DFT results

Crystal; Symmetry; System; Theory; Remark; Result
RuCS; Pmn21; -2.4% equibiaxial strain in (100); DFT-PBEsol; -; density of states N(E) averaged over approximately EF ± 0.2 eV 0.275 states/eV per atom
B2 GdAg; Pm-3m; -; DFT-PBEsol; doubtful; "density of states N(E) averaged over approximately EF ± 0.2 eV 0.964 states/eV per atom; spin polarization near the Fermi level -2.38 %"
NbRuN2; P3m1; pressurized to 3 GPa; DFT-PBE; -; "density of states N(E) averaged over approximately EF ± 0.2 eV 0.392 states/eV per atom; mean carrier speed at the Fermi energy 5.308 10⁵ m/s"
SnAl2BaO6; P4/mmm; -; DFT-r2SCAN; -; density of states N(E) averaged over approximately EF ± 0.2 eV 0.067 states/eV per atom
Zn3Pt3Si2; Pmmm; at 8 GPa; DFT-PBEsol; doubtful: the k-mesh, or the interpolation on it, may be too coarse; density of states N(E) averaged over approximately EF ± 0.2 eV 0.276 states/eV per atom
Sn2Ge5Si; P3m1; +1.2% shear strain between [0001] and [11-20]; DFT-PBE; -; density of states N(E) averaged over approximately EF ± 0.2 eV 0.086 states/eV per atom
Hf2TaZrN4; R-3m; constrained to the ZrTaNb2N4 lattice; DFT-PBEsol; -; density of states N(E) averaged over approximately EF ± 0.2 eV 0.337 states/eV per atom
AgNb; P4/mmm; constrained to the NbRu lattice; DFT-PBEsol; -; "density of states N(E) averaged over approximately EF ± 0.2 eV 1.043 states/eV per atom; elastic modulus C11 207.3 GPa; elastic modulus C12 247.7 GPa; elastic modulus C13 320.4 GPa; elastic modulus C33 246.3 GPa; elastic modulus C44 134.7 GPa"